DFT results

HSE06 run on O-deficient site (V_O) with added H close to the a-Hf0.5Zr0.5O2/a-SiO2 interface, 1.2 Å into the amorphous Hf0.5Zr0.5O2 from interface 1 (remark: one site in one model; a nearby site is lower; a lower state of another sort isn't counted; a lower structure may be missing; the passivant doesn't stay bonded at the defect; includes a wider rearrangement of the stack; not checked against measurements) finished: H dissociation energy to interstitial H 4.5 Å into a-Hf0.5Zr0.5O2, E_F at the VBM of a-Hf0.5Zr0.5O2 = -0.29 eV, E_B, positive when bound, relative to interstitial H 4.5 Å deep in amorphous Hf0.5Zr0.5O2, E_F at the centre of the amorphous Hf0.5Zr0.5O2 gap = -0.04 eV